Calculations on Yb3PbO (space group Pm-3m) with r2SCAN meta-GGA yield a wavelength at the reflectance minimum of 400 nm and a reflectance at the dip minimum of 39 %.

With r2SCAN meta-GGA, we obtain for YbAuIn (space group P-62m) a wavelength at the reflectance minimum of 420 nm and a reflectance at the dip minimum of 47 %.